Simulation summary

formula & symmetry & case & functional & result \\
\hline
GeSi5N8 & I-4 & at 8 GPa & PBEsol & softest optical mode frequency at q = 0 (negative if unstable) 215.3 cm-1; average electronic part of the relative permittivity 4.826; polarization-averaged long-wavelength refractive index 2.197; birefringence (n$_e$ − n$_o$) -0.001 \\
BaPbHf$_2$O$_6$ & P4/mmm & ε$_{biax}$ = -3% in the (001) plane & MACE-MPA-0 (machine-learned potential) & softest optical mode frequency at q = 0 (negative if unstable) -70.55 cm-1 \\